Ga3BP3Sb (Amm2) by DFT-r2SCAN -> formation energy from the elements -0.28 eV atom⁻¹